{"compound": "cleavage by aqueous H3PO4 of the Mo–N bond in a MoO2(OH)-NHMoO2OH cluster modeling the oxidized surface of molybdenum nitride", "system": "3 additional explicit water molecules, 1 M etchant, pathway in which the metal first binds the incoming group", "method": "LC-ωPBE-D3(BJ)/SMD//B3LYP-D4", "remark": "this method missed its lab check; the change with temperature is unreliable; rough, as its top isn't a saddle; the metal has fewer neighbors than in many solids, so may react far more easily than its film; the metal may hold too few waters; ωB97M-V's barriers on metals are below measured ones; forms with a further bridge, which can be much lower, were left out", "log10 of the pseudo-first-order Eyring rate constant per bond in s⁻¹ at 80 °C and 1 mol/L etchant": 9.6, "log10 of the pseudo-first-order Eyring rate constant per bond in s⁻¹ at 160 °C and 1 mol/L etchant": 10.2}
{"compound": "the reactant complex of the gas-phase protolysis Ir(EtCp)(CO)2 + HCl → IrCl(CO)2 + EtCpH", "system": "singlet; EtCpH: 1-ethylcyclopentadiene", "method": "PBE0-D3(BJ)//ωB97X-D3(BJ)", "remark": "not checked against measurements", "ΔH_298 with respect to the isolated reactants [kJ/mol]": -32.3}
{"compound": "monoclinic HfO2", "system": "complex of a Cu interstitial defect and a Si-on-Hf substitution, charge state 0, total spin 1/2, approximate point group C1", "method": "HSE", "net unpaired spin on all copper atoms combined [electrons]": 0.39, "net unpaired spin on all hafnium atoms combined [electrons]": 0.03, "net unpaired spin on all oxygen atoms combined [electrons]": 0.30, "net unpaired spin on all silicon atoms combined [electrons]": 0.29}
{"compound": "a-InGaO (In:Ga = 1:1)", "system": "O atom (bonded to 1 In and 2 Ga at 1.86 to 2.17 Å), defect-free, melt-quenched sample 8", "method": "LAK on r²SCAN geometries", "remark": "such values missed their lab check; a learned potential made the glass", "C_Q(¹⁷O) [MHz]": 4.74}
{"compound": "periclase (MgO)", "system": "Pd-on-Mg substitution, net magnetization 2 μB (q = 0), 1 μB (q = -1)", "method": "HSE06 + one-dimensional multiphonon theory", "remark": "from an extrapolated curve; depends on where the coupling is taken; such values missed their lab check badly, and real capture can be far faster", "electron capture cross section by direct multiphonon emission at 300 K for the defect in charge state 0 [cm²]": 2.8e-16, "electron capture cross section by direct multiphonon emission at 150 K for the defect in charge state 0 [cm²]": 2.8e-16, "electron capture cross section by direct multiphonon emission at 450 K for the defect in charge state 0 [cm²]": 3.6e-16, "nonradiative electron capture coefficient at 300 K, direct multiphonon emission, for a center initially in charge state 0 [cm³/s]": 5.5e-09, "apparent activation energy for thermally activated electron capture, from σ_n(T) near 300 K, capture at charge 0 [eV]": 0.01}
{"compound": "hydroxylated α-cristobalite SiO2(101) (single silanols, 4.9 OH/nm²)", "system": "band of the O-H stretch of hydrogen-bonded OH bonded to Hf and Si (one mode per cell) at the reacting site before the step O-HfCl3* + HCOOH → O-HfCl2(O2CH)* + HCl (earlier: HfCl4 binds at O-H and loses Cl as HCl), cell covering 1.6 square nanometres", "method": "r²SCAN+rVV10", "remark": "such values missed their lab check in r2SCAN+rVV10", "harmonic vibrational frequency [cm-1]": 3537, "harmonic wavenumber after deuteration (H → D) [cm-1]": 2576}
{"compound": "beta-Ga2O3", "system": "complex of an O-site vacancy and a Li-on-Ga substitution, charge -1, spin 1/2, on the O site with 3 Ga at a mean 1.91 Å and the Ga site with 6 O at a mean 2.00 Å, about C1 symmetry, nucleus: O with 3 Ga at 1.85 to 1.94 Å, 1.85 Å from the atom with the most spin", "method": "PBEsol on HSE06 geometries", "remark": "this charge is never the stable one", "¹⁷O isotropic hyperfine coupling constant [MHz]": -42.5, "anisotropic ¹⁷O hyperfine coupling constant b (A∥ = a + 2b) [MHz]": -9.83, "¹⁷O NQCC [MHz]": 6.66, "site spin magnetisation (Voronoi-cell integration) [electrons]": 0.062}
{"compound": "Ge-I", "system": "complex of a F interstitial defect and a substitutional Al dopant, at the measured lattice, charge 0, C1 but nearly Cs symmetry, local vibrational mode: the 4th highest of 4", "method": "r²SCAN", "remark": "the cell may be too small", "fraction of the mode's kinetic energy localized on the defect's Al atom": 0.50, "fraction of the mode's kinetic energy localized on the defect's F atom": 0.23, "fractional contribution to the mode kinetic energy from a Ge neighbour 1.91 Å away from the F of the defect": 0.18, "fractional contribution to the mode kinetic energy from a Ge neighbour 2.41 Å away from the Al of the defect": 0.07, "angle between ⟨111⟩ and the displacement of the defect Al atom [deg]": 16}
{"compound": "zincblende GaP", "space_group": "F-43m", "system": "Cd-on-Ga substitution", "method": "DD-RSH-CAM", "shortest Cd–P bond length, q = 0 [Å]": 2.45, "off-center displacement of Cd (charge state 0) [Å]": 0.04, "shortest Cd–P bond length, q = -1 [Å]": 2.46, "off-center displacement of Cd (charge state -1) [Å]": 0.03}
{"compound": "reaction Rh(acac)(cod)* → Rh(cyclo[CH2CH2CHCHCH2CHCHCH])(acac)* + H* on Rh(211) precovered with 7.3 CO per nm²", "system": "1.78 nm² cell, acac: acetylacetonate, cod: 1,5-cyclooctadiene", "method": "harmonic transition-state theory on r²SCAN+rVV10//rev-vdW-DF2", "remark": "the same calculation in rev-vdW-DF2 missed its lab check on clean surfaces' barriers; the slab's lower magnetic state isn't used; may be too fast, as any rise to the separated fragments isn't counted", "decadic logarithm of the forward rate coefficient in s⁻¹ at 200 °C": 0.8, "decadic logarithm of the forward rate coefficient in s⁻¹ at 300 °C": 2.8, "decadic logarithm of the forward rate coefficient in s⁻¹ at 400 °C": 4.2}
{"compound": "RhSi", "space_group": "Pnma", "system": "Ar interstitial defect, Ar on the Si site with that Si pushed off-site, p(Ar) = 1 bar, provided no compound forms", "method": "r²SCAN", "remark": "not checked against measurements; the small cell strains the interstitial, raising its energy", "base-10 logarithm of the solid solubility of argon at 100 °C in atoms per matrix atom": -131.8, "base-10 logarithm of the solid solubility of argon at 400 °C in atoms per matrix atom": -76.2, "base-10 logarithm of the solid solubility of argon at 800 °C in atoms per matrix atom": -50.4}
{"compound": "bare rutile TiO2(110)", "system": "ordered monolayer of the sulfonic acid C6H6O3S (R-SO3H → RSO3* + H*, R = phenyl, H* on a surface anion), molecular coverage 3.49 nm⁻², 2 per periodic cell", "method": "rev-vdW-DF2", "remark": "this kind of calculation missed its lab check; sensitive to the slab's thickness; such tilts were far too large", "average inclination of the tails to the substrate normal [deg]": 38}
{"compound": "monoclinic ZrO2", "system": "Ag-on-Zr substitution, μ_tot(q = +2) = 1 μB, μ_tot(q = +1) = 0 μB, q = +1 in a metastable atomic configuration", "method": "HSE06 + one-dimensional multiphonon theory", "remark": "the same atoms are lower as another defect; the host also self-traps holes; such values missed their lab check badly, and real capture can be far faster", "direct multiphonon hole capture cross-section at 300 K, charge state +1 [cm²]": 7.4e-20, "direct multiphonon hole capture cross-section at 150 K, charge state +1 [cm²]": 3e-21, "direct multiphonon hole capture cross-section at 450 K, charge state +1 [cm²]": 3.8e-19, "C_p (300 K, direct multiphonon capture, defect charge q = +1 before capture) [cm³/s]": 4.7e-13, "thermal activation energy of σ_p near 300 K, hole capture by the defect in charge state +1 [eV]": 0.11}
{"compound": "atomic H adsorbed on Ni/Si-terminated NiSi(111) precovered with 1.7 CH2CHCH2 per nm²", "system": "1.16 nm² cell", "method": "r²SCAN+rVV10//rev-vdW-DF2", "remark": "the same calculation in rev-vdW-DF2 missed its lab check on clean surfaces", "formation energy E_f with respect to gaseous H2 [eV]": -0.72, "shift in adsorption energy vs. the clean surface (positive if weaker) [eV]": 0.02}
{"compound": "amorphous In-Ga-Zn-O (In:Ga:Zn = 2:1:3)", "system": "O atom (bonded to 3 In; 3.69 Å from the defect) at interstitial H (charge +1; as a hydroxyl; nearest metals Zn at 2.4 Å, Zn at 2.5 Å, Zn at 2.6 Å, Ga at 2.9 Å and Zn at 3.2 Å)", "method": "r²SCAN", "remark": "not checked against measurements; a learned potential made the glass; includes a lasting rearrangement of the glass; without the cell's charged background, about 0.2 eV higher per unit of positive charge; with the core hole its sign may differ", "O 1s XPS binding energy shift (initial-state approximation) referenced to the mean of all O sites in the defect-free film [eV]": -0.37, "O 1s BE shift (initial state only, same atom, defective minus pristine) [eV]": 0.15}
{"compound": "a-InGaO (In:Ga = 1:2)", "system": "Ga atom (bonded to 4 O; 3.69 Å from the defect) at an O vacancy (charge +2; the missing O was bonded to 1 In and 2 Ga; nearest metals Ga at 2.1 Å, Ga at 2.2 Å, In at 2.9 Å, In at 3.3 Å and Ga at 3.4 Å)", "method": "r²SCAN", "remark": "such values missed their lab check; a learned potential made the glass", "⁷¹Ga C_Q [MHz]": 16.0, "electric field gradient asymmetry parameter": 0.46}
{"compound": "the third transition state in the aqueous cleavage of the Si-Ge bond of Si(GeH3)(OH)2-GeH3 (a cluster model of SiGe) by F⁻", "system": "4 further explicit waters, etchant at 1 mol/L, associative path; at this point: H transfer", "method": "ωB97M-V/SMD//B3LYP-D4", "IAO charge on the central Si atom [e]": 1.60, "net atomic charge of the leaving Ge from IAO population analysis [e]": -0.11}
{"compound": "amorphous In-Ga-Zn-O (In:Ga:Zn = 1:3:6)", "system": "O atom (of those within 4 Å) whose 1s level changes most at an O vacancy (charge 0)", "method": "r²SCAN with a full core hole", "remark": "such values missed their lab check; a learned potential made the glass; some sites may ionize in a larger cell; some sites include a lasting rearrangement of the glass", "mean O K-edge absorption threshold energy over the 9 sites coordinated to 1 Ga and 3 Zn (defined at 0.25 Mb, 1 eV broadening, energy axis calibrated on the measured ZnO peak) [eV]": 532.09, "arithmetic mean of the oxygen K-edge onsets of the 5 sites with bonds to 1 indium, 1 gallium and 2 zinc atoms (defined at 0.25 Mb, 1 eV spectral broadening, energy axis calibrated with the measured ZnO peak) [eV]": 531.98, "mean O K-edge absorption threshold energy over the 3 sites coordinated to 1 In and 3 Zn (defined at 0.25 Mb, 1 eV broadening, energy axis calibrated on the measured ZnO peak) [eV]": 531.68, "center of gravity of the O K-edge absorption from 528 to 548 eV (mean of 33 sites, 1 eV broadening, energy scale calibrated to the measured ZnO peak) [eV]": 538.61, "center of gravity of the O K-edge absorption spectrum between 528 and 548 eV (broadened by 1 eV, calibrated against the measured peak of ZnO, lowest of 33 sites) [eV]": 538.16, "centroid energy E_c of the O K-edge X-ray absorption spectrum (integration window 528–548 eV, 1 eV broadening, measured ZnO peak as energy calibrant, largest value for 33 sites) [eV]": 539.28}
{"compound": "wurtzite GaN", "system": "complex of a Si-on-Ga substitution and a Mg-on-Ga substitution, charge 0, C1 symmetry, local vibrational mode: the 4th highest of 9, mainly a stretch of N-Si", "method": "r²SCAN", "remark": "may lie within the host's longitudinal optical band", "harmonic frequency [cm-1]": 757, "harmonic frequency with the defect's ²⁸Si replaced by ³⁰Si [cm-1]": 753}
{"compound": "phenol adsorbed on Si(111), with one H on each top Si atom", "system": "0.87 intact molecules per nm²", "method": "RPBE-D3//r²SCAN+rVV10", "remark": "not checked against measurements", "energy of adsorption, negative when adsorption is favorable [eV]": -0.38}
{"compound": "initially bare α-Al2O3(1-102), after replacing 6.6 O per nm² by 2 Br each", "system": "1.22 nm² cell", "method": "r²SCAN+rVV10", "remark": "a rebuilt layer, which a real surface needn't reach", "number of severed backbonds in the slab cell": 28}
{"compound": "zincblende GaAs", "system": "Ir-on-Ga substitution, charge 0, spin 1, about Cs symmetry, nucleus: Ga with 4 As at 2.45 to 2.49 Å, 3.99 Å from the atom with the most spin, mean of 2 alike", "method": "HSE", "remark": "the ground state is unsure; the isotropic part lacks core polarization", "smallest-magnitude principal value of the ⁶⁹Ga hyperfine tensor [MHz]": 34.5, "intermediate-magnitude principal value of the ⁶⁹Ga hyperfine tensor [MHz]": 34.6, "gallium-69 hyperfine parameter along the principal axis of strongest coupling [MHz]": 40.8}
{"compound": "amorphous In-Ga-Zn oxide (In:Ga:Zn = 10:1:1)", "system": "In atom (bonded to 5 O at 2.08 to 2.25 Å), defect-free, quenched sample 5", "method": "LAK on r²SCAN geometries", "remark": "such values missed their lab check, which had only other elements; a learned potential made the glass", "¹¹⁵In NQCC (C_Q) [MHz]": 297}
{"compound": "tetragonal SrTiO3", "space_group": "I4/mcm", "system": "Au-on-Ti substitution, charge 0, spin 1/2, about C1 symmetry, nucleus: Ti with 6 O at 1.83 to 2.02 Å, 3.95 Å from the atom with the most spin", "method": "r²SCAN on HSE06 geometries", "remark": "this charge is never the stable one; some of the distortion may be the host's own", "site spin magnetisation (Voronoi-cell integration) [electrons]": 0.034}